DFT results

splitting of surface-bound NH₃ into surface-bound NH₂ and one hydrogen adatom on ruthenium (0001) precovered with methylcyclopentadienyl at an areal density of 1.9 nm⁻², 1.59 nm² cell by r2SCAN+rVV10//rev-vdW-DF2 (remark: the same calculation in rev-vdW-DF2 missed its lab check on clean surfaces' barriers; the clean surface's cell may differ in width) => transition-state energy relative to that on the clean surface, both referenced to the gas phase 0.22 eV
H abstraction from HCOOH* forming HCOO* and H* on Mo(110) functionalized with 2.3 acac per nm², 1.75 nm² cell, acac: acetylacetonate by rev-vdW-DF2 (remark: this method missed its lab check on clean surfaces' barriers; the layer has a lower arrangement that the search missed; the clean surface's cell may differ in width) => transition-state energy relative to that on the clean surface, both referenced to the gas phase 0.26 eV
oxygen-assisted abstraction Ir(CH₂CHCH₂)(CO)₃* + O* → Ir(CH₂CCH₂)(CO)₃* + OH* on Ir(211) precovered with 7.7 O per nm², 1.82 nm² cell by rev-vdW-DF2 (remark: this method missed its lab check on clean surfaces' barriers; the barrier may be too high, as the path starts above the reactants' lowest state; the clean surface was searched harder than the layer; the clean surface's cell may differ in width; the clean surface's value is doubtful) => transition-state energy relative to that on the clean surface, both referenced to the gas phase 4.15 eV
surface reaction HCOOH* → HCO* + OH* on the (211) facet of Rh precovered with 1.7 acac nm⁻², 1.78 nm² cell, acac: acetylacetonate by rev-vdW-DF2 (remark: this method missed its lab check on clean surfaces' barriers; the clean surface's cell may differ in width) => transition-state energy relative to that on the clean surface, both referenced to the gas phase -0.10 eV